At the G0W0 from r²SCAN level, orthorhombic LiSrLa3MnO8 (space group Amm2) shows a smallest direct QP gap between same-spin bands from single-shot GW on r2SCAN of 3.93 eV, an energy separation between spin-up and spin-down conduction band edges from one-shot GW on r2SCAN of 0.00 eV, a r2SCAN+G0W0 band gap of 3.91 eV and a spin splitting ΔE_VBM (G₀W₀/r²SCAN) of 0.00 eV.